DFT results

Within DFT (LDA), the (010) NiAgSe3 surface [C2/m] (11.6 Å thick film) is found to have a calculated band-gap energy of 0.0 eV.
Ag4Al3 [Immm] was studied in hybrid DFT (HSE06), where its calculated band-gap energy equals 0.0 eV.
Within hybrid DFT (HSE06), the (110) surface of RbLiO [Pnma] (9.2 Å film) is found to have a calculated band-gap energy of 1.9 eV.
Within hybrid DFT (HSE06), zinc fluorotitanate (ZnTiF6) [R-3] is found to have a calculated band-gap energy of 6.6 eV.
Within B1WC, ZnAg2SiS4 [Fmm2] is found to have a calculated band-gap energy of 2.2 eV. Measurements on ZnAg2SiS4 (monoclinic, Pc) find a band gap of 3.28 eV (direct).
the (110) RhAuCu2 surface [P4/mmm] (5.8 Å thick film) was studied in DFT (PBEsol), where its calculated band-gap energy equals 0.0 eV.
Within LC-ωPBE, Mg8N4HF3 [R-3m] is found to have a calculated band-gap energy of 8.5 eV.
Within DFT (PBEsol), the (001) Y2FeC2 surface [C2/m] (22.5 Å thick film) is found to have a calculated band-gap energy of 0.0 eV.
the (11-20) CaYPt4In2 surface [P-6m2] (6.8 Å thick film) was studied in HSE12, where its calculated band-gap energy equals 0.0 eV.
MgMnSi [P4/nmm] was studied in HSEsol, where its calculated band-gap energy equals 0.0 eV.
YPo [Fm-3m] was studied in optPBE-vdW, where its calculated band-gap energy equals 0.0 eV.
Within hybrid DFT (HSE06), the (101) Ti5Sb3 surface [I4/mcm] (9.6 Å thick film) is found to have a calculated band-gap energy of 0.0 eV.